Computed values

Formula & Symmetry & Functional & Result \\
\hline
α-BeH$_2$ & Ibam & r2SCAN meta-GGA & electron density of states mass 0.79 m_e; effective density of conduction states at 300 K 1.7e+19 per cm³; distance to the next conduction band 0.78 eV; hole mass 1.3 m_e; hole density of states mass 2.2 m_e; effective density of valence states at 300 K 8.3e+19 per cm³ \\
K3TeF7 & Cm & r2SCAN meta-GGA & electron density of states mass 2.9 m_e; effective density of conduction states at 300 K 1.2e+20 per cm³; distance to the next conduction band 0.46 eV; hole mass 8.0 m_e; hole density of states mass 8.0 m_e; effective density of valence states at 300 K 5.7e+20 per cm³ \\
C$_{17}$H$_{16}$Br$_2$N$_2$ & P2$_1$ & r2SCAN+rVV10 & electron density of states mass 2.8 m_e; effective density of conduction states at 300 K 1.2e+20 per cm³; distance to the next conduction band 0.00 eV; hole mass 9.4 m_e; hole density of states mass 8.4 m_e; effective density of valence states at 300 K 6.1e+20 per cm³ \\
C$_4$H$_{12}$N$_6$O$_4$S$_2$ & C2/c & r2SCAN+rVV10 & electron density of states mass 5.8 m_e; effective density of conduction states at 300 K 3.5e+20 per cm³; distance to the next conduction band 0.07 eV; hole mass 4.1 m_e; hole density of states mass 5.0 m_e; effective density of valence states at 300 K 2.8e+20 per cm³ \\
C$_6$H$_{12}$O$_4$S & P2$_1$ & r2SCAN+rVV10 & electron density of states mass 1.7 m_e; effective density of conduction states at 300 K 5.5e+19 per cm³; distance to the next conduction band 0.61 eV; hole mass 5.6 m_e; hole density of states mass 5.9 m_e; effective density of valence states at 300 K 3.6e+20 per cm³ \\
rubidium barium uranium selenide RbBaUSe$_4$ & I4mm & r2SCAN+rVV10 & electron density of states mass 6.3 m_e; effective density of conduction states at 300 K 4e+20 per cm³; distance to the next conduction band of its spin 0.00 eV; hole mass 0.75 m_e; hole density of states mass 1.2 m_e; effective density of valence states at 300 K 3.5e+19 per cm³ \\
I2 O6 Ra1 & C2/c & r2SCAN meta-GGA & electron density of states mass 2.6 m_e; effective density of conduction states at 300 K 1e+20 per cm³; distance to the next conduction band 0.25 eV; hole mass 2.7 m_e; hole density of states mass 5.1 m_e; effective density of valence states at 300 K 2.9e+20 per cm³ \\
Fe3O2F4 & C2 & r2SCAN+U & electron density of states mass 25 m_e; effective density of conduction states at 300 K 3.2e+21 per cm³; distance to the next conduction band of its spin 0.28 eV; distance to the conduction bottom of the other spin 0.17 eV; hole mass 15 m_e; hole density of states mass 16 m_e \\
B1 Ba2 F1 N2 & Pnma & r2SCAN meta-GGA & electron density of states mass 1.0 m_e; effective density of conduction states at 300 K 2.7e+19 per cm³; distance to the next conduction band 0.00 eV; hole mass 1.7 m_e; hole density of states mass 2.4 m_e; effective density of valence states at 300 K 9.4e+19 per cm³ \\
Fe-V-Al compound Fe$_2$VAl & Fm$\bar{3}$m & r2SCAN meta-GGA & electron density of states mass 0.86 m_e; effective density of conduction states at 300 K 2e+19 per cm³; distance to the next conduction band 0.49 eV; hole mass 1.0 m_e; hole density of states mass 1.9 m_e; effective density of valence states at 300 K 6.8e+19 per cm³ \\
B12 Mg1 Si2 & Pnma & r2SCAN meta-GGA & electron density of states mass 1.2 m_e; effective density of conduction states at 300 K 3.3e+19 per cm³; distance to the next conduction band 0.19 eV; hole mass 1.5 m_e; hole density of states mass 3.9 m_e; effective density of valence states at 300 K 1.9e+20 per cm³ \\
As1 Cd3 Cl1 I2 & Pm & r2SCAN+rVV10 & electron density of states mass 0.17 m_e; effective density of conduction states at 300 K 1.8e+18 per cm³; distance to the next conduction band 1.02 eV; hole mass 0.43 m_e; hole density of states mass 0.94 m_e; effective density of valence states at 300 K 2.3e+19 per cm³ \\